Calculated properties

clean GaAs(001)(2×4)-β2, reaction H2(g) → H* + H* (dissociative adsorption) at the two atoms of one dimer (bare As and bare As), dimer of the uppermost layer, lateral cell area of 2.55 nm²
functional: r2SCAN+rVV10
length of the new H-As bond in the product (shorter of two): 1.51 Å
length of the new H-As bond in the product (longer of two): 1.53 Å